| formula | symmetry | system | method | N↑ − N↓ summed over all Ca atoms [electrons] | N↑ − N↓ summed over all Ga atoms [electrons] | N↑ − N↓ summed over all N atoms [electrons] | N↑ − N↓ summed over all O atoms [electrons] |
|---|---|---|---|---|---|---|---|
| beta-Ga2O3 | C2/m | Ca on Ga's site next to N on O's site, charge +3, spin 1/2, on the O site with 3 Ga at a mean 1.91 Å and the Ga site with 6 O at a mean 2.00 Å, about C1 symmetry | PBEsol on HSE06 geometries | 0.00 | 0.05 | 0.57 | 0.38 |